First-principles data

## radium platinum hydride Ra₂PtH₆ (Cmce, orthorhombic)
DFT-HSE06 results
calculated smallest direct gap: 3.02 eV
calculated band gap including spin-orbit coupling: 2.87 eV
calculated smallest same-k valence-to-conduction gap with SOC: 2.90 eV

## SiSe₂ (P2₁/c, monoclinic)
DFT-HSE06 results
calculated smallest direct gap: 3.25 eV
calculated band gap including spin-orbit coupling: 3.24 eV
measured: SiSe2 (phase not stated): band gap = 2.4 eV

## zinc titanium nitride ZnTiN₂ (I4̄2d, tetragonal)
DFT-HSE06 results
calculated smallest direct gap: 3.69 eV
calculated band gap including spin-orbit coupling: 2.73 eV

## wurtz-stannite Li₂CdGeO₄
DFT-HSE06 results
calculated smallest direct gap: 4.34 eV
calculated band gap including spin-orbit coupling: 4.18 eV

## CsTlSe (P4/nmm)
r2SCAN+rVV10 results
calculated smallest direct gap: 1.27 eV
calculated band gap including spin-orbit coupling: 1.24 eV

## NbPCl₁₀ (P1̄, triclinic)
DFT-HSE06 results
calculated smallest direct gap: 3.37 eV
calculated band gap including spin-orbit coupling: 3.36 eV

## calcium neptunium zirconium oxide CaNpZrO₆ (P3̄1c, trigonal)
DFT-HSE06 results
calculated smallest direct gap: 3.92 eV

## C₅H₃N₃OS (C2/c, monoclinic)
DFT-HSE06 results
calculated smallest direct gap: 3.57 eV
calculated band gap including spin-orbit coupling: 3.32 eV